{"formula": "benitoite-type BaSi4O9", "case": "iridium replacing silicon (4-fold site), 1 in every 8 substituted", "xc": "r2SCAN+D3(BJ)-ATM", "net spin magnetization integrated over the cell [μB]": 1, "maximum spin magnetic moment on a single atom [μB]": 0.405}
{"formula": "Sc3Cu6Ga5", "sg": "C2/m", "case": "neutral scandium self-interstitial, 28 atoms per supercell", "xc": "HISS", "density of states N(E) averaged over approximately E_F ± 0.4 eV [states/eV per atom]": 0.310}
{"formula": "Sr2RhNi3Sb4", "sg": "C222", "xc": "DFT (PBEsol)", "density of states N(E) averaged over approximately E_F ± 0.4 eV [states/eV per atom]": 0.621}
{"formula": "perovskite LaYO3 (001)", "case": "8.8 Å slab", "xc": "WC", "ionization energy [eV]": 5.0}